compound	symmetry	system	functional	result
trigonal GaBN2	P3m1	-	DFT-LDA	lowest optical phonon at the zone centre (negative if imaginary) 265.9 cm⁻¹
Mn3CoNi4	P4/mmm	-3% biaxial strain in the (001) plane	GGA-PBEsol	lattice constant a 2.351 Å; lattice constant c 14.71 Å; density 9.362 g/cm³; mean distance to the nearest neighbour 2.351 Å; shortest distance from Co to its first shell of neighbours 2.351 Å; longest distance from Co to its first shell of neighbours 2.474 Å
PbI2	-	2D sheet, in-plane strain: +0.5%, biaxial	WC	electron affinity 3.92 eV
hexagonal MnTi6Sb2	P-62m	-	GGA-PBEsol	formation energy -0.41 eV/atom
cubic TiSrF6	Fm-3m	-	HSE	theoretical smallest direct gap 7.082 eV
rhombohedral ordered Mg0.2Zn0.8S0.2Se0.8	R3m	-	r²SCAN	lattice constant a 4.000 Å; lattice constant c 49.19 Å; density 4.633 g/cm³; mean distance to the nearest neighbour 2.428 Å; shortest distance from Se to its first shell of neighbours 2.448 Å; longest distance from Se to its first shell of neighbours 2.573 Å
Ga5N2PSb2	R3m	on the lattice of Ga5N2PAs2	SOGGA	theoretical band gap 0.00 eV
hexagonal BiAuCa	P63mc	+1.5% (0001) biaxial strain	optB86b-vdW	theoretical band gap 0.00 eV